crystal	symmetry	case	functional	remark	ionization potential [eV]	measured
BaSbBr(010)	No. 43	10.2 Å film	PW91	-	3.47	-
SiGe(001)	No. 51	5.5 Å film, hydrogen-capped	PBEsol	-	5.21	-
zinc blende magnesium selenide(110)	-	12.6 Å film	PBE+D3(BJ)+SOC	-	6.18	-
germanium selenide	-	two-dimensional (2D) nanosheet	PBEsol	-	4.60	-
Li2TaNbO6	R-3	(11-20) surface, 7.8 Å film	PBEsol	-	6.80	-
Al3PAsSb(010)	No. 8	6.1 Å film	revPBE	-	5.07	-
indium gallium aluminum arsenide (InGaAlAs3)	No. 44	(100) face, 8.2 Å film	PBE	-	4.96	-
Al2GeSiO7(010)	No. 8	7.8 Å film	HSE06@PBE	-	8.77	-
perovskite sodium magnesium fluoride(001)	No. 62	8.0 Å film	PBEsol	-	7.97	-
Cd2Zn3S3Se2(11-20)	No. 160	3.9 Å film	PBE	-	5.93	-
hexagonal lanthanum oxide(11-20)	No. 164	3.9 Å film	PBE	-	4.03	-
ZrO2	Pnma	(010) surface, 6.0 Å film	PBEsol	-	7.41	-
ZnSnAsP(010)	No. 9	12.2 Å film	PBEsol	-	4.98	-
Na2ZnGeO4(010)	No. 12	6.1 Å film	PBE	-	5.29	-
LiAsSe2(110)	No. 12	5.4 Å film	r2SCAN	-	5.26	-
In2CS(11-20)	No. 156	3.8 Å film	PBE	-	5.03	-
B2NP(11-20)	No. 160	8.7 Å film	PBEsol	-	4.82	-
Si3H	-	two-dimensional (2D) nanosheet, with F for the outermost H	PBEsol	-	6.54	-
Sn3V2O8	C2	sheet, 2 layers	rev-vdW-DF2	-	5.81	-
gallium aluminum phosphide (GaAl4P5)	No. 44	(100) face, 7.7 Å film	revPBE+D3(BJ)	-	5.64	-
In3AlGa2Se4Te2	-	two-dimensional (2D) nanosheet	PBEsol	doubtful	5.30	-
α-PbO2-type titanium dioxide(010)	-	8.4 Å film	PBEsol	-	7.15	TiO2 (anatase, I41/amd): ionisation energy = 7.3 eV (valence band maximum relative to vacuum)
ilmenite sodium antimonate(10-11)	-	13.5 Å film	PBE0@PBE	-	8.10	-
zinc selenide	-	(110) thin film, about 8 Å thick, with S for the outermost Se	PBEsol	-	5.85	-